In experiments on unstrained CdS (P63mc), the band gap is 2.4 eV (295 K). SCAN predicts that wurtzite CdS (P6₃mc) (+2% uniaxial strain along [0001], other dimensions held) has a calculated band-gap energy of 1.5 eV. HSE06 predicts that orthorhombic TiMoGe₂Si₂ (Amm2) (+2% uniaxial strain along [001]) has a mean atomic volume of 15 Å³/atom. mBEEF gives orthorhombic Cs₃TaSe₂Po₂ (Fmm2) an enthalpy of formation of -1.0 eV atom⁻¹. MACE-MPA-0+D3(BJ) (machine-learned potential) gives tetragonal CeNI (P4/nmm) a mean atomic volume of 24 Å³/atom. PET-MAD-S 1.6 (machine-learned potential) predicts that orthorhombic Hg₆SeTe₅ (Pmm2) (remark: metallic, and in good metals electrons carry most of the heat; the lattice part leaves out scattering by electrons, so may be too high) has a κl,avg (300 K) of 0.802 W m-1 K-1 and an orientation-averaged phonon thermal conductivity at 300 K for isotopically pure material of 0.803 W m-1 K-1. rVV10 gives monoclinic PtV₂S₄Se₂ (C2/m) (on the lattice of PtNb2S4Se2) (remark: without LO-TO splitting) a maximum zone-center phonon frequency (no LO-TO splitting) of 353 1/cm. r²SCAN gives triclinic MgSc₂Se₂Te₂ (P1) (remark: without LO-TO splitting) a maximum zone-center phonon frequency (no LO-TO splitting) of 292 1/cm. PBEsol predicts that cubic KRbAgRhF₆ (F4̄3m) has a bulk modulus B0 of 56 GPa.